HgBeSe2 (I-42d) by DFT (r2SCAN) => position of the strongest infrared absorption band 466 cm⁻¹, band strength A of the most intense IR absorption 781 km/mol, total intensity of the IR-active modes 1525 km/mol, highest polar longitudinal optical phonon frequency 496 cm⁻¹
B4TeO8 (C2/c) by DFT (r2SCAN) => position of the strongest infrared absorption band 886 cm⁻¹, band strength A of the most intense IR absorption 2816 km/mol, total intensity of the IR-active modes 14975 km/mol, highest polar longitudinal optical phonon frequency 1342 cm⁻¹
CaC2-type barium carbide by DFT (r2SCAN) => position of the strongest infrared absorption band 163 cm⁻¹, band strength A of the most intense IR absorption 591 km/mol, total intensity of the IR-active modes 876 km/mol, highest polar longitudinal optical phonon frequency 309 cm⁻¹
cubic lithium aluminum nitride (Ia-3) by DFT (r2SCAN) => position of the strongest infrared absorption band 518 cm⁻¹, band strength A of the most intense IR absorption 983 km/mol, total intensity of the IR-active modes 4148 km/mol, highest polar longitudinal optical phonon frequency 860 cm⁻¹
monoclinic BiGeF7 (P2_1) by DFT (r2SCAN) => position of the strongest infrared absorption band 572 cm⁻¹, band strength A of the most intense IR absorption 455 km/mol, total intensity of the IR-active modes 3465 km/mol, highest polar longitudinal optical phonon frequency 675 cm⁻¹
cubic Cu3CdTi4O12 (Im-3) by r2SCAN and HSE06 => position of the strongest infrared absorption band 113 cm⁻¹, band strength A of the most intense IR absorption 8713 km/mol, total intensity of the IR-active modes 37124 km/mol, highest polar longitudinal optical phonon frequency 778 cm⁻¹
Cs2VF6 (Immm) by r2SCAN+U and HSE06 => position of the strongest infrared absorption band 598 cm⁻¹, band strength A of the most intense IR absorption 568 km/mol, total intensity of the IR-active modes 2094 km/mol, highest polar longitudinal optical phonon frequency 660 cm⁻¹
hexagonal calcium monophosphide (P-6m2) by DFT (r2SCAN) => position of the strongest infrared absorption band 291 cm⁻¹, band strength A of the most intense IR absorption 383 km/mol, total intensity of the IR-active modes 723 km/mol, highest polar longitudinal optical phonon frequency 349 cm⁻¹